{"compound": "Ba2Mn2Sb2O", "space_group": "P63/mmc", "system": "at 300 K", "method": "r²SCAN+rVV10", "phonon frequency below which 50% of the heat is carried [cm^-1]": 53, "phonon frequency below which 90% of the heat is carried [cm^-1]": 93}
{"compound": "BiCsO2", "space_group": "C2/c, No. 15", "system": "calculated at 300 K", "method": "DFT (r2SCAN)", "phonon frequency below which 50% of the heat is carried [cm^-1]": 32, "phonon frequency below which 90% of the heat is carried [cm^-1]": 298}
{"compound": "Cu2MnS4Si", "space_group": "I-42m, No. 121", "system": "calculated at 300 K", "method": "DFT (r2SCAN)", "phonon frequency below which 50% of the heat is carried [cm^-1]": 37, "phonon frequency below which 90% of the heat is carried [cm^-1]": 72}
{"compound": "GdTaO4", "space_group": "P2/c", "system": "at 300 K", "method": "DFT (r2SCAN)", "phonon frequency below which 50% of the heat is carried [cm^-1]": 63, "phonon frequency below which 90% of the heat is carried [cm^-1]": 268}
{"compound": "CuLi3O3", "space_group": "P4_2/mnm, No. 136", "system": "calculated at 300 K", "method": "DFT (r2SCAN)", "phonon frequency below which 50% of the heat is carried [cm^-1]": 71, "phonon frequency below which 90% of the heat is carried [cm^-1]": 290}
{"compound": "α-B3O6Sm", "system": "calculated at 600 K", "method": "DFT (r2SCAN)", "phonon frequency below which 50% of the heat is carried [cm^-1]": 152, "phonon frequency below which 90% of the heat is carried [cm^-1]": 847}
{"compound": "AlHfIrRu", "space_group": "F-43m, No. 216", "system": "calculated at 600 K", "method": "DFT (r2SCAN)", "phonon frequency below which 50% of the heat is carried [cm^-1]": 78, "phonon frequency below which 90% of the heat is carried [cm^-1]": 155}
{"compound": "AlNOZn", "space_group": "Pca2_1, No. 29", "system": "calculated at 600 K", "method": "DFT (r2SCAN)", "phonon frequency below which 50% of the heat is carried [cm^-1]": 94, "phonon frequency below which 90% of the heat is carried [cm^-1]": 325}
{"compound": "NiGa2Te4", "space_group": "P1", "system": "at 300 K", "method": "r²SCAN+rVV10", "phonon frequency below which 50% of the heat is carried [cm^-1]": 36, "phonon frequency below which 90% of the heat is carried [cm^-1]": 65}
{"compound": "Fe2O12P3V", "space_group": "C2/c, No. 15", "system": "calculated at 300 K", "method": "r²SCAN+U", "phonon frequency below which 50% of the heat is carried [cm^-1]": 91, "phonon frequency below which 90% of the heat is carried [cm^-1]": 301}
{"compound": "MnRhSe2", "space_group": "Pmm2, No. 25", "system": "calculated at 300 K", "method": "r²SCAN+rVV10", "phonon frequency below which 50% of the heat is carried [cm^-1]": 34, "phonon frequency below which 90% of the heat is carried [cm^-1]": 75}
{"compound": "Al3O3N", "space_group": "Pnma", "system": "at 600 K", "method": "DFT (r2SCAN)", "phonon frequency below which 50% of the heat is carried [cm^-1]": 135, "phonon frequency below which 90% of the heat is carried [cm^-1]": 359}